DFT results

derived from AMSET without the carriers' screening of phonons (r2SCAN's bands fitted to HSE06's, with spin-orbit coupling), and from the phonons' Boltzmann equation (r2SCAN+rVV10) predicts that rhombohedral Ca3Bi2Te6 (R-3m) has a peak n-type ZT at 600 K with the lattice thermal conductivity scaled from 300 K of 0.123.